TaIrGe [P-6m2], on the lattice of HfIrGe
functional: r2SCAN
resistivity times mean free path, ρλ (in the basal plane): 35.68 10⁻¹⁶ Ω m²
resistivity times mean free path, ρλ (along c): 34.63 10⁻¹⁶ Ω m²

AlLaCu [P4/nmm]
functional: PBEsol
resistivity times mean free path, ρλ (in the basal plane): 10.65 10⁻¹⁶ Ω m²
resistivity times mean free path, ρλ (along c): 25.82 10⁻¹⁶ Ω m²
Poisson's ratio (Hill average): 0.356

SrZn2P [I-4m2], on the lattice of SrAu2P
functional: PBEsol
resistivity times mean free path, ρλ (in the basal plane): 17.41 10⁻¹⁶ Ω m²
resistivity times mean free path, ρλ (along c): 26.64 10⁻¹⁶ Ω m²

La2Ni2GaAs [P-6m2]
functional: PBEsol
resistivity times mean free path, ρλ (in the basal plane): 16.12 10⁻¹⁶ Ω m²
resistivity times mean free path, ρλ (along c): 22.02 10⁻¹⁶ Ω m²
Poisson's ratio (Hill average): 0.435
longitudinal speed of sound in a polycrystal: 3.872 km/s
transverse speed of sound in a polycrystal: 1.310 km/s
elastic Debye temperature: 162.3 K